Computed values

compound & space group & method & result \\
\hline
Ba2Mg5Zn3 & Ibam & r2SCAN & minimum magnesium–zinc bond distance d$_{min}$ 2.72 angstrom; minimum barium–zinc bond distance d$_{min}$ 3.50 angstrom \\
MnCrNbTe$_4$ & Cm & r2SCAN & Mn 3d PDOS at E$_F$ (states/eV/Mn atom) 0.11; Cr 3d PDOS at E$_F$ (states/eV/Cr atom) 0.21; Nb 4d PDOS at E$_F$ (states/eV/Nb atom) 0.66; Te 5s PDOS at E$_F$ (states/eV/Te atom) 0.007; Te 5p PDOS at E$_F$ (states/eV/Te atom) 0.16 \\
TaCoGa$_5$ & P4/mmm & r2SCAN & ρ × λ (worst axis) 29.8 ×10⁻¹⁶ Ω m² \\
LaMg$_3$Zn$_2$ & C2/m & r2SCAN & R at λ = 450 nm 58 %; R at λ = 550 nm 65 %; R at λ = 633 nm 63 %; R at λ = 650 nm 62 % \\